We ran r²SCAN on a free-standing 1.65 nm diameter [100] nanowire of molybdenum disilicide (MoSi2) (I4/mmm) (51 atoms per unit cell, composition Mo17Si34, competing magnetic state with local moments up to 0.67 μ_B summing to 1.54 μ_B) (remark: magnetic here, unlike the bulk, perhaps spuriously; functionals differ widely on its moments; its moments gain little, and may vanish with more k-points) and found that its relative energy per 51-atom cell (above its spin state with moments of up to 0.67 μB that sum to 1.4 μB) is -0.001 eV.